Calculated properties

1. BaCoRuP2 (I-4m2): r2SCAN lightness (L*) 70, redness (a*) 0.00, b* coordinate in CIELAB colour space 5, C*ab 5
2. Zr₃Pd₂ (P4/mbm): r2SCAN lightness (L*) 81, redness (a*) -1, b* coordinate in CIELAB colour space 11, C*ab 11
3. Sc₆Pd₅Cu (Immm): r2SCAN lightness (L*) 71, redness (a*) 11, b* coordinate in CIELAB colour space 25, C*ab 27
4. Ca₂Pd₃ZnAs₄ (P4̄m2): r2SCAN lightness (L*) 67, redness (a*) 5, b* coordinate in CIELAB colour space 3, C*ab 6